Calculated properties

## (100) orthorhombic ytterbium magnesium germanide YbMgGe surface (Pnma), t_film = 14.4 Å
DFT-r2SCAN results
remark: 4f levels left out
ionization energy: 2.08 eV

## (100) tetragonal FrLiZnPo₂ surface (I-4m2), t_film = 6.8 Å
SG4 results
ionization energy: 3.79 eV

## (11-20) trigonal Cs₂PdTeO₆ surface (P-3m1), t_film = 12.8 Å
HSE12s results
ionization energy: 7.36 eV

## (100) tetragonal Cs₂OsO₂Cl₄ surface (I4/mmm), t_film = 10.8 Å
HISS results
ionization energy: 7.60 eV

## (111) cubic cesium thorium iodide Cs₂ThI₆ surface (Fm-3m), t_film = 13.7 Å
DFT-HSE06 results
ionization energy: 6.59 eV

## (100) orthorhombic Ga₃N₂P surface (Imm2), t_film = 5.1 Å
DFT-PBEsol results
ionization energy: 5.41 eV

## (001) orthorhombic potassium cyanide surface (Pmmn), t_film = 15.8 Å
DFT (LDA) results
ionization energy: 6.38 eV

## MgV₂O₂F₈, neutral vacant F site (site 2 of 3) in a sheet, 26-atom supercell
HSE03 results
remark: doubtful
ionization energy: 7.15 eV

## (11-20) trigonal CaGeSeO₆ surface (P312), t_film = 9.8 Å
MS0 results
ionization energy: 7.43 eV

## (111) cubic barium osmium hydride Ba₂OsH₆ surface (Fm-3m), t_film = 18.4 Å
rVV10 results
ionization energy: 2.74 eV

## AsSBr (P21/m), sheet, 1 layer
DFT (LDA) results
ionization energy: 6.41 eV

## (001) orthorhombic potassium lithium oxide KLiO surface (Cmce), t_film = 9.6 Å
DFT-r2SCAN results
ionization energy: 4.22 eV

## CeO2, (111) film, about 9 Å thick, with Se for the outermost O
DFT-HSE06 results
ionization energy: 7.32 eV

## (100) orthorhombic K₃F₂Br surface (Immm), t_film = 10.7 Å
HSEsol results
ionization energy: 5.64 eV

## tetragonal silver tungsten selenide Ag₂WSe₄ (I-42m), two-dimensional crystal, 1-layer slab
HISS results
ionization energy: 5.85 eV

## (001) orthorhombic potassium lithium copper bromide KLiCu₂Br₄ surface (I222), t_film = 4.2 Å
vdW-DF3-opt2 results
ionization energy: 5.66 eV

## InHBr (C2/m), (010) surface, 13.1 Å film
DFT-PBEsol results
ionization energy: 5.42 eV

## (001) monoclinic CuSnSbSe₃ surface (P2₁/m), t_film = 8.7 Å
DFT-r2SCAN results
ionization energy: 4.65 eV

## LiI (Fm-3m), (110) surface, 10.5 Å film
DFT-PBEsol results
ionization energy: 5.68 eV
measured: LiI (Fm-3m): ionisation energy 7.3 eV (photoemission threshold)

## ZrNbNO3 (P21), (100) surface, 10.0 Å film
OFR2 results
ionization energy: 6.75 eV

## (100) tetragonal Cu₂AlBS₄ surface (I-4), t_film = 10.1 Å
DFT-PBEsol results
ionization energy: 5.68 eV

## (100) orthorhombic ordered AgTe₀.₅S₀.₅ surface (Cmc2₁), t_film = 11.1 Å
DFT-HSE06 results
ionization energy: 5.30 eV

## Li2TlCl3 (Immm), (010) surface, 5.1 Å film
r²SCAN+SOC results
ionization energy: 7.17 eV

## cubic Rb₂SiF₆ (rubidium hexafluorosilicate) (Fm-3m), (110) surface, t_film = 11.9 Å
optB88-vdW results
ionization energy: 8.12 eV

## cubic SrGeF₆ (strontium hexafluorogermanate) (Fm-3m), (110) surface, t_film = 14.9 Å
r²SCAN-L results
ionization energy: 7.81 eV

## (010) orthorhombic Hg₃STe₂ surface (Cmc2₁), t_film = 11.5 Å
DFT-HSE06 results
ionization energy: 5.56 eV

## (001) orthorhombic rubidium antimonide RbSb surface (P2₁2₁2₁), t_film = 19.1 Å
DFT-PBEsol results
ionization energy: 2.29 eV

## (001) monoclinic scandium bismuth oxide ScBiO₃ surface (P2₁/c), t_film = 11.3 Å
HSEsol+SOC results
ionization energy: 6.23 eV

## InP, (110) film, about 10 Å thick, with Sb for the outermost P
DFT-HSE06 results
ionization energy: 4.63 eV

## tetragonal ZnAl₂Se₄ (zinc aluminum selenide) (I-42m), (101) surface, t_film = 4.9 Å
DFT (LDA) results
ionization energy: 6.35 eV

## (100) orthorhombic barium calcium zinc phosphide BaCaZnP₂ surface (Cmc2₁), t_film = 6.3 Å
HSE12s+SOC results
ionization energy: 3.81 eV

## rhombohedral InGeTe₃ (R-3), two-dimensional crystal, N = 2 layers
HSEsol results
ionization energy: 5.71 eV